Computed values

formula & space group & system & method & remark & average DOS within approximately ±0.4 eV of the Fermi level [states/eV per atom] \\
\hline
Ti4Si3Ge & P2/m & neutral Ge-on-Si antisite (next to 2 Ge, 2 Si and 8 Ti), 32-atom cell & SCAN & - & 0.563 \\
ordered HfTe$_{0.5}$Se$_{1.5}$ & P-3m1 & Nb$_{Hf}$ (next to 4 Se and 2 Te), 25% Nb-doped & rev-vdW-DF2 & - & 0.337 \\
Al$_{4}$Ba & I4/mmm & V$_{Al}^{×}$ (5-fold site), 45 atoms per supercell & r2SCAN meta-GGA & - & 0.291 \\
MoW$_{2}$NbS$_{8}$ & P-6m2 & W$_{i}^{×}$, 36 atoms per supercell & optB86b-vdW & doubtful: the cells may differ in a second way, such as a distortion that only some of them made, so their differences needn't come from the stated change & 0.369 \\
Ru$_{3}$TaTi$_{2}$ & Cmmm & - & optB88-vdW & doubtful & 0.610 \\
CoNi3Si4 & Pm & Al substituting for Ni (site 2 of 3), under +2% of biaxial strain in the (100) plane (on the ordered crystal's own axes), 8.33% Al & GGA-PBEsol & - & 0.326 \\
AgMg$_{2}$ & I4/mmm & - & GGA-PBEsol & doubtful & 0.220 \\
anti-Th3P4-type La$_{4}$Sb$_{3}$ & - & La$_{i}^{×}$, 28 atoms per supercell & PBE+D4 & - & 0.852 \\
Ag$_{3}$Zn & P6$_{3}$/mmc & V$_{Zn}^{×}$, 24 atoms per supercell & GGA-PBEsol & doubtful & 0.309 \\
Ag$_{2}$Au & Cm & V$_{Ag}^{×}$ (site 2 of 8), 36 atoms per supercell & r²SCAN+D3(BJ) & doubtful & 0.239 \\
LaYSb$_{2}$Te$_{2}$ & P4mm & V$_{Sb}^{×}$, 24 atoms per supercell & GGA-PBEsol & doubtful & 0.282 \\
WN (tungsten mononitride) & P6$_{3}$mc & O$_{i}^{×}$, 36 atoms per supercell & GGA-PBE & - & 0.549 \\
Ni$_{4}$CoSi$_{10}$ & Immm & Ag$_{Ni}$ (site 2 of 2), 1 of 8 replaced & GGA-PBE & - & 0.272 \\
NbMoS4 & - & As substituting for S (next to 2 Mo and 1 Nb) in a sheet, 12.5% As & GGA-PBEsol & doubtful: the average over energy may be far from the value at the Fermi level itself, and can even change the other way & 0.569 \\
PbCdLi$_{2}$ & Fm-3m & Au$_{Cd}$, 1 of 8 replaced & PBE+D3(BJ) & doubtful & 0.283 \\
Ta$_{2}$Si (ditantalum silicide) & I4/mcm & Hf$_{Ta}$, 25% Hf-doped & GGA-PBEsol & - & 0.562 \\